Crystal	Space group	Functional	Result
Al$_{2}$Ga$_{3}$Y$_{2}$N$_{7}$	R3m, rhombohedral	PET-OMAD-S+D3(BJ) (machine-learned potential)	Voigt–Reuss–Hill shear modulus 115.2 GPa; Hill Young's modulus E$_{H}$ 292.1 GPa; single-crystal elastic constant C11 404.8 GPa; single-crystal elastic constant C12 146.4 GPa; single-crystal elastic constant C13 81.64 GPa; single-crystal elastic constant C33 459.5 GPa
TaHfVC$_{3}$	P3m1, trigonal	PET-OMAD-S (machine-learned potential)	Voigt–Reuss–Hill shear modulus 183.1 GPa; Hill Young's modulus E$_{H}$ 449.8 GPa; largest normal-mode wavenumber at the simulation cell's Brillouin-zone center 708.5 cm⁻¹; E$_{rel}$ (reference: P$\bar{3}$m1 ordering, 33% unlike pairs) -3.333 meV per atom